Simulation summary

- unsupported 4-cation-layer (011) slab cleaved from ferroelectric o-ZrO₂ (Pca21), P ∥ c, OH⁻(ads) on the P+ face and H⁺(ads) on the P− face, 1 of each per 38 Å² cell: r2SCAN on r2SCAN+rVV10 geometries (remark: not checked against measurements; sensitive to the arrangement of H) vacuum level (VL) offset of the +P face with respect to the −P face 1.05 eV